compound & system & method & remark & result \\
\hline
As dangling bond (back-bonds to one As, one Ga and one In) near Al$_{2}$O$_{3}$ on In$_{0.5}$Ga$_{0.5}$As(001) with an As-terminated surface & 1.4 Å into the In0.5Ga0.5As from interface 2, the lower As-terminated (001) face of In0.5Ga0.5As against Al2O3, total charge 0, reaction: among the atoms of As• + H2O, a step that breaks O-H and forms As-H & DFT (r2SCAN) & one path at one site in one model; the reactants have a lower arrangement; not checked against measurements & energy of the initial state with respect to the neutral dangling bond plus free H$_{2}$O -0.94 eV \\
Si₂Ge≡Ge• centre near the SiO$_{2}$/relaxed Si$_{0.25}$Ge$_{0.75}$(001) interface & 1.4 Å into the Si0.25Ge0.75 from interface 1, total charge 0, reaction: Ge• + H2O → Ge-OH + H & hybrid DFT (HSE06) & one path at one site in one model; the released atom ends up bonded, not free; not checked against measurements & energy of the initial state with respect to the neutral dangling bond plus free H$_{2}$O 0.15 eV; saddle-point energy relative to the neutral dangling bond and H$_{2}$O at infinite separation 1.68 eV; final-state energy relative to the isolated neutral dangling bond and gas-phase H$_{2}$O 0.73 eV \\
a Si dangling bond (backed by two Si and one O) near the interface of HfO2 on Si(001) & 0.4 Å into the Si from interface 1, the upper (001) face of Si against HfO2, total charge 0, reaction: Si• + H2O → Si-OH + H & hybrid DFT (HSE06) & one path at one site in one model; the released atom ends up bonded, not free; an end point may not be fully relaxed; the path dips below its start; not checked against measurements & energy of the initial state with respect to the neutral dangling bond plus free H$_{2}$O -0.13 eV \\
Si dangling bond (backed by two Si and one O) near the interface of SiO2 on Si(001) (model 3) & 0.7 Å into the Si from interface 2, total charge 0, reaction: Si• + H2O → Si-OH + H & r²SCAN+rVV10 & one path at one site in one model; the released atom ends up bonded, not free; an end point may not be fully relaxed; not checked against measurements & energy of the initial state with respect to the neutral dangling bond plus free H$_{2}$O 0.63 eV; saddle-point energy relative to the neutral dangling bond and H$_{2}$O at infinite separation 0.69 eV; final-state energy relative to the isolated neutral dangling bond and gas-phase H$_{2}$O -0.35 eV \\
unsaturated bond on a Si atom bonded to three N atoms, close to the interface of Si$_{3}$N$_{4}$ on the polar faces of GaN & 1.0 Å into the amorphous Si3N4 from interface 2, the N face, (000-1), of GaN against Si3N4, total charge 0, reaction: Si• + H2O → Si-OH + H & DFT (r2SCAN) & one path at one site in one model; the released atom ends up bonded, not free; not checked against measurements & energy of the initial state with respect to the neutral dangling bond plus free H$_{2}$O 0.51 eV; saddle-point energy relative to the neutral dangling bond and H$_{2}$O at infinite separation 0.68 eV \\
Si dangling bond with mixed back-bonding (two C, one N) near nitrided-SiO$_2$-covered 4H-SiC(11-20) & 0.6 Å into the 4H-SiC from interface 2, total charge 0, reaction: Si• + H2O → Si-OH + H & DFT (r2SCAN) & one path at one site in one model; the bonds that change differ from those named; an end point may not be fully relaxed; the reactants have a lower arrangement; not checked against measurements & energy of the initial state with respect to the neutral dangling bond plus free H$_{2}$O -0.20 eV \\
Si dangling-bond defect of the Si_2O≡Si type near the interface of Al$_{2}$O$_{3}$ on Si(001) & 0.6 Å into the Si from interface 1, the upper (001) face of Si against Al2O3, total charge 0, reaction: Si• + H2O → Si-OH + H & DFT (r2SCAN) & one path at one site in one model; the released atom ends up bonded, not free; an end point may not be fully relaxed; the path dips below its start; not checked against measurements & energy of the initial state with respect to the neutral dangling bond plus free H$_{2}$O -0.18 eV \\
SiO$_{2}$ on Si$_{0.75}$Ge$_{0.25}$(001) coherently strained to Si & Si dangling bond (backed by two Si and one Ge, a model of the Pb1 centre) near the interface, 1.0 Å into the Si0.75Ge0.25 from interface 1, total charge 0, reaction: Si• + H2O → Si-OH + H & LC-ωPBE & one path at one site in one model; the released atom ends up bonded, not free; not checked against measurements & energy of the initial state with respect to the neutral dangling bond plus free H$_{2}$O -0.09 eV; saddle-point energy relative to the neutral dangling bond and H$_{2}$O at infinite separation 1.94 eV; final-state energy relative to the isolated neutral dangling bond and gas-phase H$_{2}$O -0.13 eV \\
Si dangling bond (back-bonded to two Ge and one Si) near the HfO$_{2}$/SiO$_{2}$/Si$_{0.75}$Ge$_{0.25}$(001) interface with Si$_{0.75}$Ge$_{0.25}$ strained to Si & 0.6 Å into the Si0.75Ge0.25 from interface 4, the lower (001) face of Si0.75Ge0.25 against SiO2, total charge 0, reaction: Si• + H2O → Si-OH + H & HISS & one path at one site in one model; the released atom ends up bonded, not free; may include a change elsewhere in the stack; not checked against measurements & energy of the initial state with respect to the neutral dangling bond plus free H$_{2}$O 0.15 eV; saddle-point energy relative to the neutral dangling bond and H$_{2}$O at infinite separation 1.48 eV; final-state energy relative to the isolated neutral dangling bond and gas-phase H$_{2}$O -0.01 eV \\
Si₂Ge≡Si• defect at the SiO$_{2}$/Si$_{0.5}$Ge$_{0.5}$(001) interface, Si$_{0.5}$Ge$_{0.5}$ pseudomorphic to Si & 0.8 Å into the Si0.5Ge0.5 from interface 2, total charge 0, reaction: Si• + H2O → Si-OH + H & RPBE & one path at one site in one model; the released atom ends up bonded, not free; not checked against measurements & energy of the initial state with respect to the neutral dangling bond plus free H$_{2}$O 0.69 eV; saddle-point energy relative to the neutral dangling bond and H$_{2}$O at infinite separation 1.74 eV; final-state energy relative to the isolated neutral dangling bond and gas-phase H$_{2}$O 0.14 eV \\
unsaturated bond on a Ga atom bonded to three N atoms, close to the interface of SiO$_{2}$ on the polar faces of GaN & 0.7 Å into the GaN from interface 1, the Ga face, (0001), of GaN against SiO2, total charge 0, reaction: Ga• + H2O → Ga-OH + H & hybrid DFT (HSE06) & one path at one site in one model; the released atom ends up bonded, not free; an end point may not be fully relaxed; may include a change elsewhere in the stack; not checked against measurements & energy of the initial state with respect to the neutral dangling bond plus free H$_{2}$O -1.21 eV; saddle-point energy relative to the neutral dangling bond and H$_{2}$O at infinite separation 0.57 eV \\
threefold-coordinated Si atom bonded to two N and one O, close to the Si$_{2}$N$_{2}$O/Si(001) interface & 3.5 Å into the amorphous Si2N2O from interface 1, total charge 0, reaction: Si• + H2O → Si-OH + H & RPBE & one path at one site in one model; the released atom ends up bonded, not free; not checked against measurements & energy of the initial state with respect to the neutral dangling bond plus free H$_{2}$O 0.56 eV; saddle-point energy relative to the neutral dangling bond and H$_{2}$O at infinite separation 1.67 eV; final-state energy relative to the isolated neutral dangling bond and gas-phase H$_{2}$O 0.51 eV \\